First-principles data

monoclinic Ta2Li (P21/m, monoclinic), fixed Ta2Cu cell / DFT-PBEsol (remark: without LO-TO splitting) / highest zone-center phonon 499 cm⁻¹
monoclinic Pt5Ge (C2/m, monoclinic) / DFT-r2SCAN (remark: without LO-TO splitting) / highest zone-center phonon 246 cm⁻¹